Within DFT (PBE), tetragonal In2AsSb in P-4m2 is found to have a polycrystalline shear modulus in the Voigt-Reuss-Hill approximation of 20.82 GPa, a modulus of elasticity (Hill average) of 53.55 GPa, a C11 of 72.64 GPa, a C12 of 20.52 GPa, a C13 of 32.14 GPa and a C33 of 60.55 GPa.

Sc2GaN3 in I4/mmm was studied in PET-OMat-S (machine-learned potential), where its polycrystalline shear modulus in the Voigt-Reuss-Hill approximation equals 129.9 GPa, its modulus of elasticity (Hill average) equals 316.9 GPa, its C11 equals 375.2 GPa, its C12 equals 49.95 GPa, its C13 equals 131.4 GPa and its C33 equals 322.7 GPa.

monoclinic Ga3InN3As in Cm was studied in GFN1-xTB (tight binding), where its polycrystalline shear modulus in the Voigt-Reuss-Hill approximation equals 33.44 GPa, its modulus of elasticity (Hill average) equals 87.87 GPa, its ν_H equals 0.314, its empirical Vickers hardness estimate equals 5.049 GPa, its longitudinal sound velocity v_l (polycrystalline) equals 4.649 km s⁻¹ and its v_t (polycrystal) equals 2.421 km s⁻¹.

Within SevenNet-l3i5 (machine-learned potential), tetragonal NiPtRu2 in P4/mmm is found to have a polycrystalline shear modulus in the Voigt-Reuss-Hill approximation of 69.02 GPa, a modulus of elasticity (Hill average) of 188.2 GPa, a C11 of 288.0 GPa, a C12 of 222.2 GPa, a C13 of 180.5 GPa and a C33 of 329.2 GPa.

Within DFT (PBE), pyrite-type CdS2 is found to have a polycrystalline shear modulus in the Voigt-Reuss-Hill approximation of 21.70 GPa, a modulus of elasticity (Hill average) of 57.81 GPa, a C11 of 81.31 GPa, a C12 of 45.45 GPa and a C44 of 24.64 GPa.

monoclinic Ni3PtGeSi3 in Pm was studied in SevenNet-l3i5 (machine-learned potential), where its polycrystalline shear modulus in the Voigt-Reuss-Hill approximation equals 47.81 GPa and its modulus of elasticity (Hill average) equals 130.1 GPa.

Within PET-MAD-S 1.6 (machine-learned potential), InGa2AlSb4 in Cm is found to have a polycrystalline shear modulus in the Voigt-Reuss-Hill approximation of 26.50 GPa and a modulus of elasticity (Hill average) of 66.94 GPa.

IrPtNi2Si4 in Pm was studied in MACE-MPA-0 (machine-learned potential), where its polycrystalline shear modulus in the Voigt-Reuss-Hill approximation equals 77.44 GPa, its modulus of elasticity (Hill average) equals 203.0 GPa, its ν_H equals 0.311, its longitudinal sound velocity v_l (polycrystalline) equals 5.478 km s⁻¹, its v_t (polycrystal) equals 2.871 km s⁻¹ and its θ_D from the mean sound velocity equals 400.2 K.

tetragonal AlGa2Sb3 in I-4m2 was studied in PET-OMAD-S+D3(BJ) (machine-learned potential), where its polycrystalline shear modulus in the Voigt-Reuss-Hill approximation equals 27.25 GPa, its modulus of elasticity (Hill average) equals 69.99 GPa, its C11 equals 96.33 GPa, its C12 equals 23.56 GPa, its C13 equals 42.38 GPa and its C33 equals 77.85 GPa.

Within PET-OMat-S (machine-learned potential), tetragonal HgCd2Te3 in I-4m2 is found to have a polycrystalline shear modulus in the Voigt-Reuss-Hill approximation of 12.83 GPa, a modulus of elasticity (Hill average) of 34.09 GPa, a C11 of 54.44 GPa, a C12 of 17.09 GPa, a C13 of 28.39 GPa and a C33 of 42.77 GPa.

Within MACE-MPA-0 (machine-learned potential), tetragonal scandium orthotantalate in I-4m2 is found to have a polycrystalline shear modulus in the Voigt-Reuss-Hill approximation of 55.54 GPa, a modulus of elasticity (Hill average) of 149.8 GPa, a C11 of 337.3 GPa, a C12 of 104.0 GPa, a C13 of 116.4 GPa and a C33 of 189.4 GPa.

Within PET-MAD-S 1.6 (machine-learned potential), hexagonal rubidium iodide in P63/mmc (at 1 GPa) is found to have a polycrystalline shear modulus in the Voigt-Reuss-Hill approximation of 5.72 GPa, a modulus of elasticity (Hill average) of 15.25 GPa, a C11 of 17.97 GPa, a C12 of 12.99 GPa, a C13 of 12.78 GPa and a C33 of 26.42 GPa. In the lab, RbI (NaCl structure, Fm-3m) at ambient pressure shows a Young's modulus of 13.04 GPa (polycrystal, 298 K, Voigt-Reuss-Hill average of single-crystal constants, from single-crystal elastic constants). In the lab, RbI (rock salt, Fm-3m) at ambient pressure shows a shear modulus of 5.02 GPa (300 K, Hill average of measured single-crystal constants, ultrasonic pulse).